DFT results

Within r2SCAN, the (10-10) surface of Sr2Au3Ga6 (space group P-62m) (20.3 Å film) is found to have a mean distance to the closest neighbouring atom of 2.688 Å, a film thickness (nucleus to nucleus) of 18.36 Å and a min. internuclear distance of 2.487 Å.